Computed values

hexagonal lanthana, yttrium on the lanthanum site, charge -1, spin 1/2, about Cs symmetry, nucleus: La with 7 O at 2.31 to 2.76 Å, 3.95 Å from the atom with the most spin, mean of 2 alike by PBEsol on HSE06 geometries (remark: hardly checked against measurements for such a metal; the defect's images may have set the spin's place; the orbital term is left out, and may be large; the isotropic part lacks core polarization) => A_iso(¹³⁹La) 14.8 MHz, anisotropic ¹³⁹La hyperfine coupling constant b (A∥ = a + 2b) 0.35 MHz